Compound  Space group  Theory  Remark  Result
AlNbO4  Pbcn  r2SCAN meta-GGA  -  stabilisation energy of the self-trapped hole relative to the delocalised hole 0.657 eV; ε_STH − ε_VBM 1.87 eV
BaHfN2  P4/nmm  r²SCAN+rVV10  no self-trapped carrier was found  stabilisation energy of the self-trapped hole relative to the delocalised hole 0.00 eV
ordered Ga0.5Al0.5Sb  R3m  r2SCAN meta-GGA  no self-trapped carrier was found  stabilisation energy of the self-trapped hole relative to the delocalised hole 0.00 eV
α-Na2Si2O5  -  r2SCAN meta-GGA  -  stabilisation energy of the self-trapped hole relative to the delocalised hole 1.11 eV; ε_STH − ε_VBM 2.87 eV; STH level depth on oxygen 2.87 eV